Calculated properties

* a-SiO2 with Si-CH3 species at an areal density of 4.1 nm⁻², etch step (*O)3Si(CH3) + HF(g) + NH3(g) → (*O)3SiF + CH4(g) + NH3(g) (HF replacing CH3, with NH3 as the proton's relay), at the Si that starts bonded to O at 1.62, O at 1.64, O at 1.67 and C at 1.85 Å, whose 1.85 Å bond breaks, 1.45 nm² cell: RPBE//r2SCAN+rVV10 (remark: not checked against measurements; one patch of a glass that a learned potential made; one site of one small amorphous model) co-adsorption energy of both molecules before reaction (negative if bound) -0.55 eV